According to ωB97M-V/SMD//B3LYP-D4, Si-O scission of Si(CF3)(OH)2-OSiH3 by HF2⁻ in water, modelling a low-k film or a silane-derived monolayer (3 additional explicit water molecules, 1 M etchant, associative mechanism) (remark: this method missed its lab check; the vibrations don't confirm a saddle) has a relative electronic energy of TS2 (H transfer, separated reactants as zero) of -67.1 kJ/mol.

At the ωB97M-V/SMD//B3LYP-D4 level, the aqueous oxidation of the Si-H bond of an edge SiH-H group on an H-capped ten-atom silicon cage modelling the Si(100) face, by H2O2 with NH3 (+3 explicit H2O, [preassociated etchant] = 1 M, stepwise oxidation) (remark: this method missed its lab check; probably too high, as this functional overestimates saddles with a long O-O bond) shows an Eel(TS2) − Eel(separated reactants) for H-O bond formation, Si-H and O-O bond cleavage and H transfer of 47.7 kJ/mol.

According to ωB97M-V/SMD//B3LYP-D4, the oxidation of the Ge–Si bond in the SiGe cluster model GeH2(SiH3)-SiH3 by HO2⁻ in water (1 extra explicit H2O, etchant concentration 1 mol/L, multi-step oxidative route) (remark: this method missed its lab check; with so few waters the separated reactants lie too high, so the etchant seems too reactive) has an electronic energy of the second transition state relative to the separated reactants (Ge-O forms, Ge-Si breaks and O-O breaks) of -13.5 kJ/mol.

At the ωB97M-V/SMD//B3LYP-D4 level, Ga–As oxidation by H2O2(aq) in GaAs modeled as the Ga(OH)2(H2O)-AsH2 cluster (3 additional explicit water molecules, 1 M etchant, stepwise oxidation) (remark: this method missed its lab check; probably too high, as this functional overestimates saddles with a long O-O bond; includes the metal's uptake of water; the metal may hold too few waters) shows an electronic energy of the second transition state relative to the separated reactants (Ga-O forms, As-O forms, Ga-As breaks and O-O breaks) of 54.6 kJ/mol.